Simulation summary

Task: estimate the r2SCAN meta-GGA result for interstitial F at the (112)[1-10] symmetric tilt grain boundary in C11b WSi2 (most stable site, one solute atom per 0.82 nm²).
Answer: shortest F-Si distance from the solute 1.75 Å, shortest F-W distance from the solute 2.12 Å, Bader charge of the F solute -0.92 e and Voronoi volume of the F solute 14.1 Å³

Q: What does r2SCAN meta-GGA give for interstitial F at the Σ5 (310)[001] symmetric tilt grain boundary in fluorite NiSi2 (most stable site, one solute atom per 0.92 nm²)?
A: The shortest F-Si distance from the solute is 1.69 Å, the Bader charge of the F solute is -0.92 e and the Voronoi volume of the F solute is 14.0 Å³.

Q: What does r2SCAN meta-GGA give for F at the coincidence interface of Rh(111) with β-Si3N4(0001) (most stable site, one solute atom per 1.56 nm², matched at 25:3 surface cells, rotated by 30°, Si3N4 strained by 2% and 2%) (remark: an idealized interface, with no sites tried inside the Si3N4)?
A: The shortest F-Si distance from the solute is 1.59 Å, the Bader charge of the F solute is -0.91 e and the Voronoi volume of the F solute is 14.3 Å³.

Q: What does r2SCAN meta-GGA give for interstitial F at the coincidence interface of C54 TiSi2(001) with Si-terminated 3C-SiC(111) (most stable site, one solute atom per 0.59 nm², matched at 3:7 surface cells, rotated by 10.7°, SiC strained by 1.6% and 1%, with a the shortest axis and c the longest) (remark: an idealized interface, with no sites tried inside the SiC)?
A: The shortest F-Si distance from the solute is 1.65 Å, the shortest F-Ti distance from the solute is 2.12 Å, the Bader charge of the F solute is -0.94 e and the Voronoi volume of the F solute is 13.6 Å³.

Q: What does r2SCAN meta-GGA give for interstitial F at the coincidence interface of tetragonal MoSi2(110) with β-Si3N4(0001) (most stable site, one solute atom per 0.53 nm², matched at 3:1 surface cells, rotated by 29.9°, Si3N4 strained by 3.1% and 2.8%) (remark: an idealized interface, with no sites tried inside the Si3N4)?
A: The shortest F-Si distance from the solute is 1.65 Å, the shortest F-Mo distance from the solute is 2.01 Å, the Bader charge of the F solute is -0.88 e and the Voronoi volume of the F solute is 12.5 Å³.

Q: What does r2SCAN meta-GGA give for interstitial fluorine at the (131) twin boundary in C54 TiSi2 (most stable site, one solute atom per 0.73 nm², with a the shortest axis and c the longest)?
A: The shortest F-Si distance from the solute is 1.83 Å, the shortest F-Ti distance from the solute is 2.08 Å, the Bader charge of the F solute is -0.94 e and the Voronoi volume of the F solute is 11.0 Å³.